At the DFT-r2SCAN level, CuPt-type GaAs0.5Sb0.5 (remark: doubtful) shows a D(E) averaged from about 0.2 eV below to about 0.2 eV above E_F of 0.010 states/eV per atom.
At the DFT-PBE level, a S-for-N substitution (S_N) in Ge2SiN4 (I-42d) (1 in 16) shows a computed widest gap in the density of states around E_F of 1.277 eV and a computed HOMO-LUMO energy gap ΔE_HL of 0.000 eV.
At the MACE-MPA-0 (machine-learned potential) level, the (010) Pd2CoHf3Ge3 surface (Amm2) (17.7 Å film) shows a surface energy per unit area of 1.96 J/m².
According to DFT-r2SCAN, a sheet of Ge2NBr (Pmn21) (1 layer) (remark: doubtful: it includes the strain energy of another functional's geometry) has a formation energy of -0.02 eV per atom.
According to DFT-PBEsol, ordered Zn0.5Hg0.5B2CSi (Pm) has a volume of 12.9 Å³ per atom.
According to DFT-PBE, a F-for-O substitution (F_O) (site 2 of 2) in ruthenium(III) oxide (Ru2O3) (C2/c) (16.7% F) has a D(E) averaged from about 0.4 eV below to about 0.4 eV above E_F of 0.608 states/eV per atom.
According to DFT-r2SCAN, As substituting for Se (site 1 of 2) in Ge2SSe3 (C2) (16.7% As) has an a-axis lattice constant of 10.94 Å, a b-axis length of 5.837 Å, a c of 5.655 Å, an avg. dopant–NN distance (2 neighbors) of 2.436 Å and a ΔV_atom/V_atom of -2.400 %.
At the DFT-r2SCAN level, SnPbS2 (Amm2) shows an a-axis lattice constant of 4.168 Å, a b-axis length of 4.130 Å, a c of 11.85 Å, a ρ_calc of 6.348 g cm⁻³, an avg. NN distance r_NN of 2.632 Å and a minimum distance between any two atoms of 2.529 Å. Experimentally, SnPbS2 (teallite, Pnma) has a density of 6.36 g/cm³ (measured on mineral).
According to MACE-MPA-0 (machine-learned potential), BiSc2O4Br (P4/mmm) has a modulus of rigidity (Hill average) of 26.26 GPa, a Young's modulus E in the Hill approximation of 71.26 GPa, an elastic constant C11 of 151.7 GPa, an elastic constant C12 of 83.65 GPa, an elastic constant C13 of 41.25 GPa and an elastic constant C33 of 125.5 GPa.
At the DFT-PBEsol level, dititanium carbide (Ti2C) (I41/amd) shows a D(E) averaged from about 0.4 eV below to about 0.4 eV above E_F of 0.738 states/eV per atom.
At the DFT-PBE level, a neutral Si vacancy (V_Si) (site 1 of 9) in ordered Ge0.1Si0.9 (Cm) (30-atom cell) shows an average outward relaxation of the first-neighbor shell around the defect of -0.585 Å and a largest host-atom relaxation distance of 2.113 Å.
According to r²SCAN+D3(BJ), BiSb5Te9 (Cm) has a hole effective mass m_h* harmonically averaged over directions of 0.093 mₑ.
According to MACE-MPA-0 (machine-learned potential), a neutral Sr vacancy (V_Sr) in SrNaAs (P-62m) (27-atom cell, from the pure elements) has a formation enthalpy of 2.79 eV.
According to DFT-PBE, TaY2SbO8 (P2) (remark: doubtful) has a computed band gap of 3.38 eV.
At the optB88-vdW level, MoTiN (I41md) shows a D(E) averaged from about 0.2 eV below to about 0.2 eV above E_F of 0.766 states/eV per atom.
At the MS2 level, a Sb-for-S substitution (Sb_S) in Cd3SSe2 (P-3m1) (1 in 4) (remark: doubtful: the average over energy may be far from the value at the Fermi level itself, and can even change the other way) shows a D(E) averaged from about 0.4 eV below to about 0.4 eV above E_F of 0.248 states/eV per atom.
At the BLYP level, the (0001) β-tin nitride surface (P63/m) (6.9 Å film) shows a computed direct band gap of 0.311 eV. Experimentally, bulk Sn3N4 (γ, spinel, Fd-3m) has a band gap of 1.55 eV.
According to PET-OMAD-S (machine-learned potential), the (110) beta′-CdAg surface (11.7 Å film) has a surface energy per unit area of 0.86 J/m².
According to PBE+D3(BJ), a neutral Zn vacancy in Mg2ZnO3 (Immm) (under +1.5% of biaxial strain in the (001) plane ({110} on the underlying cubic axes), 30-atom cell) has a total magnetic moment per cell of 1.998 μB and a largest single-site spin moment (m_max) of 0.183 μB.
According to MACE-MPA-0 (machine-learned potential), AuNa2KO (P4/mmm) has a volume of 23.4 Å³ per atom.
At the DFT-r2SCAN level, a Rb-for-Cs substitution (Rb_Cs) in NaCl-type cesium fluoride (1 in 16) shows a substitution energy E_sub of 0.03 eV.
At the DFT-r2SCAN level, a 2D sheet of GaCuBr4 (P2/m) (1 layer) shows a VBM depth below vacuum of 5.26 eV.
According to PBE0@PBE, a 2D sheet of SrFI has an EA of 1.33 eV.
According to DFT-r2SCAN, LiLaInGa5 (P4/mmm) has a volume of 20.2 Å³ per atom.